Compound & Symmetry & System & Functional & Remark & Result \\
\hline
monoclinic As$_{4}$Se$_{2}$S$_{3}$ & C2/c, #15 & -1.2% uniaxial strain parallel to [100] & r2SCAN+rVV10 & doubtful & harmonic mean of the directional hole effective masses 0.455 mₑ \\
Ce2PdIn8 & P4/mmm & +1.5% uniaxial strain along [100] & DFT-r2SCAN & - & net magnetic moment μ 0.19 μ_B/atom \\